When an O vacancy with 2 La in place of 2 Hf beside it near the interface of amorphous HfO2 on monolayer MoS2 (1.1 Å into the a-HfO2 from interface 1) is calculated with HSE06+D3(BJ) (remark: one site in one model; the defect moves or rebonds away from this site; a nearby site is lower; a lower state of another sort isn't counted; includes a wider rearrangement of the stack; involves a charge at which the stack's own anions bond to each other; this method missed its lab check), the E_t − E_V (+2/+1, ML MoS2) is 0.49 eV.